First-principles data

Formula	System	Theory	Remark	Mean effective charge of a metal cation over its polar off-centre shift [e]
an SnS-type monolayer of SnGeSeTe (Ge and Te above, Sn and Se below)	relaxed from a polar start	r2SCAN	not checked against measurements	5.3